Task: estimate the DFT-r2SCAN result for AgAu<sub>2</sub>Sn<sub>6</sub> [C2/m].
Answer: absorption cross section per unit volume of a small sphere in water from 400 to 700 nm 10 μm²/μm³ and absorption cross section per unit volume of a small sphere in water from 700 to 1350 nm 2.8 μm²/μm³

Q: What does DFT-r2SCAN give for YRhSi3 [I4mm]?
A: The absorption cross section per unit volume of a small sphere in water from 400 to 700 nm is 12 μm²/μm³ and the absorption cross section per unit volume of a small sphere in water from 700 to 1350 nm is 4.6 μm²/μm³.

Q: What does DFT-r2SCAN give for Y<sub>2</sub>Pt<sub>5</sub>Ga [I4mm]?
A: The absorption cross section per unit volume of a small sphere in water from 400 to 700 nm is 13 μm²/μm³ and the absorption cross section per unit volume of a small sphere in water from 700 to 1350 nm is 3.7 μm²/μm³.

Q: What does DFT-r2SCAN give for YAu<sub>4</sub>Bi [P6/mmm]?
A: The absorption cross section per unit volume of a small sphere in water from 400 to 700 nm is 23 μm²/μm³ and the absorption cross section per unit volume of a small sphere in water from 700 to 1350 nm is 3.4 μm²/μm³.

Q: What does DFT-r2SCAN give for Mg<sub>4</sub>Rh<sub>3</sub>Zn [I4/mmm]?
A: The absorption cross section per unit volume of a small sphere in water from 400 to 700 nm is 24 μm²/μm³ and the absorption cross section per unit volume of a small sphere in water from 700 to 1350 nm is 4.2 μm²/μm³.

Q: What does DFT-r2SCAN give for FeCo<sub>6</sub> [I4/mmm]?
A: The absorption cross section per unit volume of a small sphere in water from 400 to 700 nm is 16 μm²/μm³ and the absorption cross section per unit volume of a small sphere in water from 700 to 1350 nm is 4.8 μm²/μm³.

Q: What does DFT-r2SCAN give for ordered Hg<sub>0.2</sub>Cd<sub>0.8</sub>O [C2/m]?
A: The absorption cross section per unit volume of a small sphere in water from 400 to 700 nm is 8.1 μm²/μm³ and the absorption cross section per unit volume of a small sphere in water from 700 to 1350 nm is 1.0 μm²/μm³.

Task: estimate the DFT-r2SCAN result for Zn3Al7 [C2/m].
Answer: absorption cross section per unit volume of a small sphere in water from 400 to 700 nm 3.7 μm²/μm³ and absorption cross section per unit volume of a small sphere in water from 700 to 1350 nm 1.2 μm²/μm³